Simulation summary

When the Ge<sub>Al</sub>-V<sub>Al</sub> associate in sapphire (Al<sub>2</sub>O<sub>3</sub>) (charge +1, spin 3/2, about C3 symmetry, nucleus: O with 4 Al at 1.86 to 2.04 Å, 2.28 Å from the atom with the most spin, mean of 3 alike) is calculated with r²SCAN on HSE06 geometries (remark: a state with opposed spins is lower; the ground state is unsure), the ¹⁷O NQCC is 3.36 MHz and the net spin within the atom's Voronoi cell is 0.158 electrons. When Nb<sub>Si</sub> in α-quartz SiO<sub>2</sub> (net spin 2 μB at charge -1 and 1 μB at charge -2) is calculated with r2SCAN (remark: this method missed its lab check), the trap level E<sub>t</sub> − E<sub>v</sub> (-2/-1) is 6.29 eV and the trap depth E<sub>c</sub> − E<sub>t</sub> (-2/-1) is 0.31 eV. We ran r²SCAN with HSE06 band edges on Cu<sub>Ti</sub> in lead zirconium titanium oxide Pb<sub>2</sub>ZrTiO<sub>6</sub> (space group R3m, #160) (with the pure elements as reservoirs) (remark: not checked against measurements) and found that its formation energy with the Fermi level at midgap is 8.06 eV and its energetically most favorable charge state, Fermi level halfway between VBM and CBM is -2 e. When the reaction Pt(cod)* → Pt(cyclo[CH2CH2CHCHCH2CHCHCH])* + H* on Si-terminated PtSi(011) (axes b < a < c) (cod: 1,5-cyclooctadiene) is calculated with rev-vdW-DF2, the C–H distance in the transition state, breaking bond is 1.59 Å, the magnitude of the imaginary vibrational wavenumber at the saddle point, slab kept rigid is 747 1/cm, the q<sub>Bader</sub>(ads) at the TS is -1.01 e and the zero-point vibrational energy correction to the forward reaction barrier is -0.19 eV. When an H atom (of a hydroxyl; nearest O at 0.979 and 1.92 Å; its O has Zn at 1.94 Å (which has 4 O), Zn at 2.07 Å (3 O), Ga at 2.34 Å (5 O)) at interstitial H (charge -1; as a hydroxyl; nearest metals Zn at 2.4 Å, Zn at 2.5 Å, Ga at 2.8 Å, Ga at 2.9 Å and Zn at 2.9 Å) in a-InGaZnO (In:Ga:Zn = 1:3:6) is calculated with HSE06 on r²SCAN geometries (remark: such values missed their lab check, which had only other elements; a learned potential made the glass; it may ionize in a larger cell; metals trap two of the electrons, and in HSE06 such forms are almost never as stable as charge +1), the C_Q(²H) is 0.255 MHz and the asymmetry parameter of the nuclear quadrupole interaction is 0.05. When a neutral Mn atom interacting with a neutral Cd atom in vacuum (lowest electronic state found, relative to the separate atoms) is calculated with scalar-relativistic r²SCAN (remark: not checked against measurements), the V(r = 1.3 Å) is 42.81 eV, the V(r = 1.4 Å) is 29.21 eV, the V(r = 1.5 Å) is 19.78 eV, the V(r = 1.6 Å) is 13.27 eV, the V(r = 1.8 Å) is 6.011 eV and the V(r = 2 Å) is 2.706 eV. When the gas-phase ion-pair formation e⁻ + Fe(acac)2 → Fe(acac)⁺ + acac⁻ + e⁻ (acac: acetylacetonato) is calculated with PBE0-D3(BJ)//ωB97X-D3(BJ) (remark: not checked against measurements), the thermodynamic threshold energy at 0 K is 8.29 eV. When Mo<sub>2</sub>BC (space group Cmcm, #63) (r2SCAN structure, axes c < a < b) is calculated with PBEsol (remark: the lattice has imaginary phonons at 295 K in one or more functionals), the ballistic conductance per unit area across the (111) plane is 0.758 ×10¹⁵ S/m². When In (space group I4/mmm, #139) (body-centred tetragonal structure, in tension along [001], other stresses relaxed) is calculated with RPBE (remark: the same calculation in r2SCAN missed its lab check; in r2SCAN the structure is unstable, or nearly so, even before it's strained; earlier instabilities weren't tested), the ideal tensile strength (ITS, first local maximum in true stress) is 3.56 GPa. We ran RPA@PBEsol//r²SCAN+rVV10 on SiCl<sub>4</sub> on hydroxylated β-Ga<sub>2</sub>O<sub>3</sub>(010) with 5.8 nm⁻² terminal and 5.8 nm⁻² bridging OH (coverage 0.73 per nm², intact) (remark: not checked against measurements; at best metastable, as a reacted form is lower in r2SCAN+rVV10; a bond of the surface opens) and found that its adsorption energy (negative if bound) is -0.70 eV. We ran RPBE//rev-vdW-DF2 on SiCl adsorbed on Si-terminated tetragonal MoSi<sub>2</sub>(112) (1.24 nm² cell) (remark: not checked against measurements; the surface itself rearranges; may be far too high, as forms that rebuild the surface were set aside) and found that its Ē_f per adsorbate (θ = 4.8 nm⁻², zero of energy: SiH<sub>4</sub>(g), HCl(g), H<sub>2</sub>(g)) is -0.72 eV and its Ē_f per adsorbate (θ = 6.5 nm⁻², zero of energy: SiH<sub>4</sub>(g), HCl(g), H<sub>2</sub>(g)) is -0.61 eV. When the MoHF<sub>2</sub>⁺ + H + 2e⁻ channel in electron ionization of gaseous MoH<sub>2</sub>F<sub>2</sub> is calculated with B2GP-PLYP-D3(BJ)//ωB97X-D3(BJ) (remark: not checked against measurements; a ground state's spin is unsure), the thermodynamic threshold energy at 0 K is 11.50 eV. We ran r²SCAN on r²SCAN+rVV10 geometries on a surface Ru atom (bonded to 6 Al and 4 Ru, and to 2 Cl of the adsorbate; 0.2 Å above the adsorbate-free surface's top heavy atom) beside reacted SiCl4 (split into Cl2Si (on Ru) and 2 × Cl (on Al and Ru)) on bare RuAl(110) (coverage 1.00 per nm²) (remark: other products may be lower) and found that its ground-state partial charge on Ru from Bader analysis is -1.16 e and its net Bader charge of the core-ionized ruthenium atom, core-hole charge included is -1.07 e. We ran transition-state theory on RPBE with r²SCAN+rVV10's prefactor on a single adsorbed Ir atom on Ir(111) surface-alloyed with Ti to 25% of the top layer (remark: not checked against measurements; the added element's arrangement is assumed) and found that its site-to-site jump frequency per path along the easiest direction at 25 °C is 240000 s⁻¹, its site-to-site jump frequency per path along the easiest direction at 100 °C is 5.9e+06 s⁻¹, its site-to-site jump frequency per path along the easiest direction at 250 °C is 2.3e+08 s⁻¹ and its site-to-site jump frequency per path along the easiest direction at 400 °C is 1.7e+09 s⁻¹. We ran r2SCAN on a Zn atom (bonded to 4 O; 2.96 Å from the defect) at an O vacancy (charge +2; the missing O was bonded to 2 In and 2 Zn; nearest metals Zn at 2.3 Å, In at 2.4 Å, Zn at 2.5 Å, In at 2.6 Å and Zn at 3.0 Å) in amorphous In-Ga-Zn oxide (In:Ga:Zn = 5:1:6) (remark: not checked against measurements; a learned potential made the glass; without the cell's charged background, about 0.2 eV higher per unit of positive charge; with the core hole its sign may differ) and found that its initial-state Zn 1s core-level shift (CLS) from the mean Zn binding energy in the defect-free film is 0.21 eV and its initial-state Zn 1s core-level binding energy shift relative to the same atom in the defect-free structure is -0.03 eV. When an O atom (in OH; bonded to H, and to Si of the surface; donating an H bond to O) of reacted H2O2 (split into 2 × OH (on Si)) on Si(100)-(2×1), with one OH and one H on each dimer, and every OH on the same side of the row (coverage 0.85 per nm²) is calculated with r²SCAN ΔSCF on r²SCAN+rVV10 geometries (remark: not checked against measurements; other products may be lower), the O 1s core-level shift with respect to O bound to H and another O in gaseous H<sub>2</sub>O<sub>2</sub> is -4.26 eV, the initial-state part of the O 1s shift (relative to O bonded to H and O in gaseous H2O2) is -1.79 eV and the final-state (screening) part of the O 1s shift (relative to O bonded to H and O in gaseous H2O2) is -2.47 eV.